near-interface V_O, amorphous Al₂O₃ on 1L WSe₂, 2.1 Å from interface 2 in a-Al₂O₃, coordinated by 3 Al by HISS (remark: one site in one model; one charge is only metastable; the same calculation in HSE06 missed its lab check) → E_t − E_V (+1/0, ML WSe₂) -0.22 eV
W-on-Hf substitution near the interface between an amorphous HfO₂ overlayer and a WSe₂ monolayer, 3.4 Å from interface 1 in a-HfO₂, coordinated by 6 O by HISS (remark: one site in one model; one charge is only metastable; the same calculation in HSE06 missed its lab check) → E_t − E_V (0/-1, ML WSe₂) 2.29 eV, E_t − E_V (-1/-2, ML WSe₂) 3.06 eV